Calculated properties

| Crystal | Space group | System | Method | Remark | Result |
|---|---|---|---|---|---|
| monoclinic FeO6RuSc2 | C2/m | - | SCAN | - | mean density of states in a window of roughly ±0.2 eV centred on EF 0.246 states/eV per atom; spin polarisation in the vicinity of the Fermi level -81.59 %; largest on-site spin moment 3.826 μB |
| trigonal GaGe2SbTe5 | P3m1 | under biaxial strain of -0.8% in the (0001) plane | r2SCAN | - | mean density of states in a window of roughly ±0.2 eV centred on EF 0.275 states/eV per atom |
| S2V | - | 2D slab, +1.6% equibiaxial in-plane strain | LDA | - | mean density of states in a window of roughly ±0.2 eV centred on EF 0.774 states/eV per atom; elastic strain energy 5.001 meV atom⁻¹; mean in-plane stress (σxx + σyy)/2 (negative in compression) 1.791 N/m |
| trigonal Hf2NbO6 | P-3m1 | ε_[1-100] = +0.75%, uniaxial | PBEsol | - | mean density of states in a window of roughly ±0.2 eV centred on EF 0.687 states/eV per atom; elastic strain energy 0.298 meV atom⁻¹; uniaxial normal stress (compression negative) 1.375 GPa |
| hexagonal LiTaY | P63/mmc | - | r2SCAN | - | mean density of states in a window of roughly ±0.2 eV centred on EF 1.117 states/eV per atom |
| Pt3GeSi | Cmcm | -3% biaxial strain in the (001) plane | PBEsol | doubtful | mean density of states in a window of roughly ±0.2 eV centred on EF 0.313 states/eV per atom |
| orthorhombic AlGaNSb | Pmm2 | - | PBE+D3(BJ) | - | mean density of states in a window of roughly ±0.2 eV centred on EF 0.317 states/eV per atom; ⟨vF⟩ 7.487 10⁵ m/s |
| tetragonal InO4SrTi | I4mm | pressure: 5 GPa | PBEsol | - | mean density of states in a window of roughly ±0.2 eV centred on EF 0.273 states/eV per atom |
| tetragonal Mg4P2Se | P4/mmm | - | r2SCAN | - | mean density of states in a window of roughly ±0.2 eV centred on EF 0.404 states/eV per atom |
| trigonal MoN2W | P-3m1 | +3% shear, axes [0001] and [1-100] | PW91 | - | mean density of states in a window of roughly ±0.2 eV centred on EF 0.455 states/eV per atom; ⟨vF⟩ 7.100 10⁵ m/s |
| CsCl-type MgPd | - | ε_[001] = +3%, uniaxial | PBEsol | - | mean density of states in a window of roughly ±0.2 eV centred on EF 0.391 states/eV per atom; ⟨vF⟩ 6.313 10⁵ m/s; uniaxial normal stress (compression negative) -1.477 GPa |
| rhombohedral CoNi3Si4 | R3 | ε_[0001] = -1%, uniaxial | r2SCAN | - | mean density of states in a window of roughly ±0.2 eV centred on EF 0.233 states/eV per atom; elastic strain energy 0.824 meV atom⁻¹; uniaxial normal stress (compression negative) -2.544 GPa |
| orthorhombic Al6TaTi | Cmmm | - | PBE | - | mean density of states in a window of roughly ±0.2 eV centred on EF 0.299 states/eV per atom |
| hexagonal NiSe | P63/mmc | under biaxial strain of -1% in the (0001) plane | PBE | - | mean density of states in a window of roughly ±0.2 eV centred on EF 0.677 states/eV per atom; elastic strain energy 1.524 meV atom⁻¹; average in-plane normal stress (+ tensile, − compressive) -1.879 GPa |
| monoclinic Au2Ni3Sn2 | Cm | ε_[010] = -2.4%, uniaxial | r2SCAN | - | mean density of states in a window of roughly ±0.2 eV centred on EF 0.615 states/eV per atom |
| tetragonal BPd5 | I4/mmm | - | PBE | - | mean density of states in a window of roughly ±0.2 eV centred on EF 0.718 states/eV per atom |
| trigonal Pt2Se6Zr | P-3m1 | - | GFN1-xTB (tight binding) | doubtful: it relaxed to a cell whose proportions differ from the given one's by over 8% | mean density of states in a window of roughly ±0.2 eV centred on EF 0.816 states/eV per atom |
| V2CO | R-3m | -3% biaxial strain in the (0001) plane | PBE | - | mean density of states in a window of roughly ±0.2 eV centred on EF 0.570 states/eV per atom; ⟨vF⟩ 3.813 10⁵ m/s; elastic strain energy 26.38 meV atom⁻¹; average in-plane normal stress (+ tensile, − compressive) -15.46 GPa |
| orthorhombic CoFe2Ni2Pd3 | Pmmm | under biaxial strain of +1.5% in the (100) plane | LDA | doubtful | mean density of states in a window of roughly ±0.2 eV centred on EF 0.709 states/eV per atom |
| tetragonal AgO | P42/mmc | under biaxial strain of -0.75% in the (001) plane | r2SCAN | - | mean density of states in a window of roughly ±0.2 eV centred on EF 0.447 states/eV per atom; ⟨vF⟩ 3.513 10⁵ m/s; elastic strain energy 0.700 meV atom⁻¹; average in-plane normal stress (+ tensile, − compressive) -0.803 GPa |
| CsCl-type YZn | - | under biaxial strain of +2% in the (111) plane | PBEsol | - | mean density of states in a window of roughly ±0.2 eV centred on EF 1.137 states/eV per atom; ⟨vF⟩ 2.954 10⁵ m/s; elastic strain energy 7.117 meV atom⁻¹; average in-plane normal stress (+ tensile, − compressive) 2.673 GPa |
| orthorhombic C4HfY | Pmmm | (001) biaxial strain, ε∥ = +1%, ε⊥ = 0 | revPBE | - | mean density of states in a window of roughly ±0.2 eV centred on EF 0.203 states/eV per atom |
| tetragonal Bi2MgPb | P4/mmm | - | PBEsol | - | mean density of states in a window of roughly ±0.2 eV centred on EF 0.498 states/eV per atom; ⟨vF⟩ 9.444 10⁵ m/s |
| trigonal HfN3TiV | P3m1 | - | PBEsol | - | mean density of states in a window of roughly ±0.2 eV centred on EF 0.477 states/eV per atom |